DFT results

OFR2 predicts that HfV3Mo2Ge4 (Amm2, #38) (remark: doubtful: it includes the strain energy of another functional's geometry) has a heat of formation of -0.24 eV per atom.
r2SCAN predicts that BaMg2La (Fm-3m) has a heat of formation of -0.01 eV per atom.
PBEsol gives PtPd2Tl (P4/mmm, #123) a heat of formation of -0.14 eV per atom.
PBEsol predicts that VFe3 (Pm-3n) (remark: doubtful) has a heat of formation of -0.07 eV per atom.
TM predicts that TaCu3 (Fm-3m, #225) has a heat of formation of 0.12 eV per atom.
r2SCAN predicts that HfPd6Ge6 (P6/mmm, #191) has a heat of formation of -0.31 eV per atom.
LDA gives KUCuS3 (Cmcm, #63) a heat of formation of -1.24 eV per atom.
LDA predicts that GePb2C2Sn (I-4m2) (remark: doubtful: it includes the strain energy of another functional's geometry) has a heat of formation of 1.06 eV per atom.
HSE06+D3(BJ) predicts that Ta2SnS4Se2 (P3m1, #156) has a heat of formation of -0.80 eV per atom.
PBEsol predicts that Y2GaAlN4 (C2/m, #12) has a heat of formation of -1.17 eV per atom.
PBEsol gives La2Ni3MnSi4 (P-4m2, #115) a heat of formation of -0.76 eV per atom.
r2SCAN gives Fe3C2 (Cmcm, #63) (remark: doubtful) a heat of formation of 0.30 eV per atom.
LDA gives BaNi2Ge (P63/mmc) (remark: doubtful: it includes the strain energy of another functional's geometry) a heat of formation of -0.41 eV per atom.
PBEsol gives GaIn3AlN5 (R3m, #160) a heat of formation of -0.31 eV per atom.
PBEsol predicts that CuNb (Pm-3m) has a heat of formation of 0.19 eV per atom.
PET-MAD-S 1.6 (machine-learned potential) gives NaAg2AlH6 (Fm-3m, #225) a heat of formation of 0.36 eV per atom.